First-principles data

the P21/c monoclinic phase of HfO₂ with La dopants on 6.25% of cation sites and V co-dopants on 6.25% (stress-free, one quasi-random Hf28La2V2O64 cell) was studied in r2SCAN+rVV10, where its mean Bader charge of La equals 2.14 e, its mean Bader charge of Hf equals 2.72 e, its mean Bader charge of V equals 2.36 e and its mean Bader charge of O equals -1.33 e.
Within rev-vdW-DF2, Ir(COD)(Cp)(ads) + O(ads) → Ir(cyclo[CCH₂CH₂CHCHCH₂CH₂CH])(Cp)(ads) + OH(ads) on Ir(211) (cod: 1,5-cyclooctadiene) (remark: this method puts whole depositions too far uphill; an adsorbate's ring lies on the surface, and has nearly left its metal) is found to have a reaction energy (each species adsorbed separately) of -1.10 eV.
Within HSE06 on r2SCAN+rVV10 geometries, wurtzite Al0.75Sc0.25N with Mg on 8.33% of the cation sites and Si on 8.33% of the cation sites (stress-free, one quasi-random Al28Sc12Si4Mg4N48 cell, lowest unconstrained path found for polarization reversal in 48 formula units) is found to have a computed band gap (at the transition state) of 3.73 eV.
Within harmonic transition-state theory on optB88-vdW//rev-vdW-DF2, the reaction Mo(cyclo[CCHCHCHCHCH])* → Mo* + cyclo[CCHCHCHCHCH]* on Mo/Si-terminated tetragonal MoSi2(110) (remark: the same calculation in rev-vdW-DF2 missed its lab check on barriers; DFT didn't follow the whole path) is found to have a log10 of the forward rate constant in s⁻¹ (200 °C) of -1.7, a log10 of the forward rate constant in s⁻¹ (300 °C) of 0.8, a log10 of the forward rate constant in s⁻¹ (400 °C) of 2.6 and a log10 of the backward rate constant in s⁻¹ (300 °C, per site at unit coverages) of 11.6.
The S-vacancy pair (SAs–VGa) in GaAs (charge 0, C3v symmetry, atom: the defect's S, with 3 Ga as neighbours) was studied in r²SCAN (remark: the ground state's spin is unsure; a nearby empty level may soften the modes too much; another spin is lower in r2SCAN), where its single-atom (Einstein) wavenumber (stiffest axis, with all other atoms held) equals 273 cm-1, its single-atom (Einstein) wavenumber (middle axis, with all other atoms held) equals 272 cm-1 and its single-atom (Einstein) wavenumber (softest axis, with all other atoms held) equals 187 cm-1.
Within RPBE on r2SCAN geometries, Pd at an Ru site in a-Ru₇₀Ta₃₀ (mean over sites) (remark: not checked against measurements; a learned potential made the glass) is found to have a substitution energy (against bulk Pd and bulk Ru) of 0.16 eV.
Within RPBE//r2SCAN+rVV10, the reaction PH3(g) → PH2* + H* (dissociative adsorption; PH2 goes to the In atom and H to the As atom) at two bonded surface atoms (bare In and bare As) on clean GaAs(110) surface (1.35 nm² cell) (remark: not checked against measurements; the adsorbed state is at another site) is found to have an adsorption energy before reaction (negative if bound) of -0.16 eV.
Os diffusing by the vacancy mechanism in Ni₃Si (Pm-3m, #221) (on Ni's site, paired with a vacancy of Ni, rich limits set by the pure elements or spontaneous vacancies, ignoring other compounds) was studied in optB86b-vdW on r2SCAN geometries (remark: the same calculation in r2SCAN missed its lab check; diffusion in real samples may be far faster), where its activation energy of diffusion with equilibrium vacancies (Ni-rich) equals 2.62 eV and its activation energy of diffusion with equilibrium vacancies (Si-rich) equals 2.02 eV.
Mn on Ga's site next to interstitial F in wurtzite GaN (P63mc) (charge +1, spin 1, about Cs symmetry, nucleus: Ga with 4 N at 1.93 to 2.01 Å, 3.24 Å from the atom with the most spin, mean of 2 alike) was studied in HSE (remark: may be spin-contaminated; the isotropic part lacks core polarization), where its isotropic ⁶⁹Ga hyperfine coupling a equals 29.4 MHz and its axial ⁶⁹Ga hyperfine coupling b (A∥ = a + 2b) equals 1.75 MHz.
An O atom (of a hydroxyl; neighbours Zn at 1.97 Å (which has 5 O), Zn at 2.07 Å (5 O), Zn at 2.09 Å (5 O); H at 0.970 Å; 0.97 Å from the defect) at interstitial H (charge +1; as a hydroxyl; nearest metals Zn at 2.4 Å, Zn at 2.4 Å, Zn at 2.5 Å, Zn at 2.7 Å and In at 2.7 Å) in amorphous multicomponent oxide with In, Ga and Zn cations in a mole ratio of 1:1:4 (1 eV broadening, energy scale calibrated to ZnO's measured peak) was studied in LAK with a full core hole on r2SCAN geometries (remark: such values missed their lab check; a learned potential made the glass), where its onset of the O K-edge absorption (where the cross-section reaches 0.25 Mb) equals 533.54 eV, its centroid of the O K-edge absorption (over 528 to 548 eV) equals 539.64 eV, its peak energy of the O K-edge absorption (1st of 3 peaks) equals 535.5 eV, its peak energy of the O K-edge absorption (2nd of 3 peaks) equals 538.3 eV and its peak energy of the O K-edge absorption (3rd of 3 peaks) equals 543.7 eV.
gaseous MnOBr (name: bromooxomanganese) was studied in binary-encounter-Bethe (BEB) theory on G0W0 levels//ωB97X-D3(BJ) (remark: not checked against measurements; spin-contaminated), where its total electron-impact ionization cross section at 100 eV equals 9.00 Å², its total electron-impact ionization cross section at 200 eV equals 7.43 Å², its total electron-impact ionization cross section at 500 eV equals 4.58 Å² and its total electron-impact ionization cross section at 1000 eV equals 2.84 Å².
Within DD-PBE0 on HSE06 geometries, the B-F pair (BSi–FO) in zircon-type HfSiO₄ (charge -1, spin 1/2, about Cs symmetry, nucleus: O with 1 Si at 1.65 Å and 2 Hf at 2.08 to 2.25 Å, 2.85 Å from the atom with the most spin, mean of 2 alike) (remark: this charge is never the stable one) is found to have an isotropic ¹⁷O hyperfine coupling a of -49.9 MHz, an axial ¹⁷O hyperfine coupling b (A∥ = a + 2b) of -6.80 MHz, a quadrupole coupling eQVzz/h of ¹⁷O of 3.05 MHz and a net spin on the atom (in its Voronoi cell) of 0.053 electrons.
Within HSE, near-interface As vacancy in Al₂O₃/In₀.₅Ga₀.₅As(110) (9.1 Å into the In0.5Ga0.5As from interface 2, the lower (110) face of In0.5Ga0.5As against Al2O3, at a site bonded to 2 Ga + 2 In) (remark: one site in one model; shallow levels aren't counted) is found to have a stable charge across the gap of In0.5Ga0.5As of 1 e.
The recoil ejection of SiH from the surface of OH/H co-terminated Si(100)-(2×1), one of each per dimer, OH aligned on one side of the row (kick along the outward normal to the group SiH as a whole, which has 3 Si-Si bonds to the surface and whose Si lies 2.04 Å below the highest atom, 1.18 nm² cell at 0 K) was studied in PBEsol on r2SCAN geometries (remark: the same calculation in r2SCAN missed its lab check on differences between elements' cohesive energies), where its frozen-atom removal energy (to take neutral SiH far away with every atom frozen) equals 6.95 eV.
Within PBE0-D3(BJ)/SMD//B3LYP-D4, aqueous-phase Si–O bond cleavage by H2O in a Si(CH₃)F₂-OSiH₃ cluster model of low-k organosilicate glass (3 further explicit waters, in pure water, associative path) (remark: this method missed its lab check) is found to have a Gibbs energy barrier at 25 °C (largest rise from the reactants or any minimum reached first) of 70.2 kJ/mol and a log10 of the Eyring rate per bond in s⁻¹ (25 °C, in pure water) of 0.5.
Vanadium diffusing by the vacancy mechanism in W₂C (P-31m, #162) (on W's site, paired with a vacancy of W) was studied in r²SCAN, where its Bader charge of V (at the transition state) equals 1.14 e, its magnetic moment of V (at the transition state) equals 0 μB, its relaxation volume (at the transition state) equals -5.4 Å³, its shortest V-C distance (at the transition state) equals 2.01 Å and its shortest V-W distance (at the transition state) equals 2.48 Å.
Zn_Hf near the a-HfO₂/a-InGaZnO₄ interface (1.3 Å into the amorphous HfO2 from interface 2, at a site bonded to 6 O) was studied in TASK (remark: one site in one model; the glass itself may hold the carrier; includes a wider rearrangement of the stack; involves a charge at which the stack's own anions bond to each other; the same calculation in HSE06 missed its lab check), where its transition level above valence band of amorphous InGaZnO4 (+2/0) equals 0.61 eV.
Diffusion of interstitial Ge in HfC (Fm-3m, #225) was studied in r²SCAN (remark: not checked against measurements), where its migration barrier (in all three dimensions) equals 2.88 eV, its solution energy at the highest saddle (against bulk Ge) equals 9.77 eV, its energy of the true interstitial above the lowest form, where it takes a host atom's site equals 0.90 eV and its migration barrier as a true interstitial, never resting on a host atom's site equals 1.97 eV.
An Ir-on-Ga substitution (IrGa) in monoclinic Ga₂O₃ (charge +1, spin 1/2, on the Ga site with 6 O at a mean 2.00 Å, about Cs symmetry, nucleus: Ga with 6 O at 1.92 to 2.10 Å, 3.1 Å from the atom with the most spin, mean of 2 alike) was studied in HSE (remark: the isotropic part lacks core polarization), where its principal ⁶⁹Ga hyperfine value (smallest in size) equals -8.39 MHz, its principal ⁶⁹Ga hyperfine value (middle in size) equals -9.57 MHz and its principal ⁶⁹Ga hyperfine value (largest in size) equals -9.73 MHz.
Within r2SCAN+rVV10 on rescaled r2SCAN geometries, diffusion of interstitial F in Re (P6₃/mmc, #194) (remark: not checked against measurements; reaching this path from the most stable site may cost more) is found to have a migration barrier for diffusion in three dimensions (without zero-point energy) of 1.57 eV and a migration barrier for diffusion in three dimensions (with zero-point energy from r2SCAN) of 1.54 eV.
Within r²SCAN, an O atom (bonded to 2 In and 2 Zn at 1.88 to 2.30 Å) in non-crystalline In-Zn oxide of metal composition In:Zn = 1:5 (defect-free, quenched sample 3) (remark: such values missed their lab check; a learned potential made the glass) is found to have a quadrupole coupling C_Q of ¹⁷O of -2.13 MHz and a field-gradient asymmetry η of 0.24.
Within HISS + transition-state theory with a kT/h prefactor, an O vacancy near the interface of SiO2 on Si0.75Ge0.25(001) strained to Si (5.7 Å into the amorphous SiO2 from interface 1, total charge 0, reaction: Si-Si + NH3 → Si-NH2 + H-Si) (remark: one path at one site in one model; an end point may not be fully relaxed; may include a change elsewhere in the stack; the path dips below its start; not checked against measurements) is found to have a log10 of the zero-point-corrected forward rate per second (at 125 °C) of 2.1 and a log10 of the zero-point-corrected forward rate per second (at 400 °C) of 6.8.
an individual Ni adatom at the Pd(111) B-step with triangular microfacets was studied in transition-state theory on RPBE with PBEsol's prefactor (remark: the same calculation in r2SCAN+rVV10 missed its lab check on barriers; the slab's magnetism may be an artefact; the prefactor is assumed, and may be tenfold off), where its rate per path of descending the step by exchange (25 °C) equals 9.3e+08 s⁻¹, its rate per path of descending the step by exchange (100 °C) equals 4.6e+09 s⁻¹, its rate per path of descending the step by exchange (250 °C) equals 2.9e+10 s⁻¹ and its rate per path of descending the step by exchange (400 °C) equals 7.9e+10 s⁻¹.
One triplet O2 molecule in non-crystalline MgSiO₃ (at one cell's bottleneck, in a ring of 2 Mg, 4 Si and 6 O atoms, centred 1.97 Å from the nearest atom of the undisturbed glass, closest contact O to O 2.25 Å) was studied in transition-state theory on r2SCAN+rVV10 (remark: not checked against measurements; a learned potential made the glass; bonds of the glass change; the search can miss sites where the gas takes an electron or reacts; a lower path may be missing; uncertain by an order of magnitude or more; a real film may be far more permeable), where its log10 of the permeability in mol/(m s Pa) (that cell's, dilute gas, 25 °C) equals -60.7, its log10 of the permeability in mol/(m s Pa) (that cell's, dilute gas, 200 °C) equals -44.1, its log10 of the permeability in mol/(m s Pa) (that cell's, dilute gas, 400 °C) equals -35.5 and its log10 of the permeability in mol/(m s Pa) (that cell's, dilute gas, 900 °C) equals -26.8.